At the r2SCAN+rVV10 level, the reaction Ge-O + H2 → Ge-H + H-O of one molecule with one Ge-O bond in GeO₂ glass (transition state for attack on a representative 1.74 Å Ge–O bond, attacked Ge coordinated by 4 O, leaving O by 2 Ge at 126° to that bond) (remark: a learned potential made the glass; reducing the cations instead may be far more favourable) shows a Bader charge of the attacked Ge of 2.41 e, a Bader charge of the leaving O of -1.22 e, a Bader charge of the molecule's attacking H of -0.34 e and a Bader charge of the transferred H of 0.45 e. At the r2SCAN+rVV10 level, the reaction Ge-S + HF → Ge-F + H-S of one molecule with one Ge-S bond in GeS₂ glass (pre-reaction complex at a representative 2.26 Å Ge–S bond, attacked Ge coordinated by 4 S, leaving S by 2 Ge at 82° to that bond) (remark: a learned potential made the glass) shows a Bader charge of the attacked Ge of 1.38 e, a Bader charge of the leaving S of -0.69 e, a Bader charge of the molecule's F of -0.80 e and a Bader charge of the transferred H of 0.72 e.